First-principles data

Compound & Space group & System & Theory & Lowest optical phonon at the zone centre (negative if imaginary) [cm⁻¹] \\
\hline
FeGa$_{2}$Al$_{6}$ & No. 189 & - & PET-OMat-S (machine-learned potential) & 78.34 \\
PdSn$_{2}$ & No. 225 & under uniaxial strain of -1.5% in the [001] direction & DFT (PBEsol) & 127.8 \\